We ran PBEsol on r2SCAN geometries on dissolved Nb in Ni2Si in Pnma (rich limits set by the pure elements or spontaneous vacancies, ignoring other compounds) (remark: the same calculation in r2SCAN missed its lab check) and found that its equilibrium activation energy of diffusion by Ni vacancies, from its most stable site (Ni-rich) is 3.77 eV and its equilibrium activation energy of diffusion by Ni vacancies, from its most stable site (Si-rich) is 1.86 eV.
We ran r2SCAN on dissolved Sc in nickel disilicide in Fm-3m (chemical potentials bounded by the elemental phases or spontaneous vacancy formation, competing compounds not considered) (remark: this method missed its lab check; this route is in doubt) and found that its equilibrium activation energy of diffusion by Ni vacancies, from its most stable site (Ni-rich) is 7.07 eV and its equilibrium activation energy of diffusion by Ni vacancies, from its most stable site (Si-rich) is 6.23 eV.